Calculated properties

tetragonal MgPd₆SnB (#131) by r²SCAN -> mass per unit volume 9.82 g cm⁻³, energy relative to the most stable decomposition products -6 meV per atom, E_coh per atom 4.50 eV atom⁻¹, DOS at the Fermi level 0.36 per eV per atom
BiB3O6 (C2/c), no spin by r²SCAN -> mass per unit volume 5.43 g cm⁻³, E_coh per atom 6.06 eV atom⁻¹; vs experiment: BiB3O6 (C2): density 4.9 g/cm³
hexagonal KNbSe₂ (#187) by r2SCAN+rVV10 -> mass per unit volume 5.34 g cm⁻³, energy relative to the most stable decomposition products 12 meV per atom, E_coh per atom 4.47 eV atom⁻¹
chalcopyrite lithium indium telluride by r²SCAN -> mass per unit volume 4.69 g cm⁻³, energy relative to the most stable decomposition products -39 meV per atom, E_coh per atom 2.91 eV atom⁻¹; vs experiment: density 4.87 g/cm³ (tetragonal)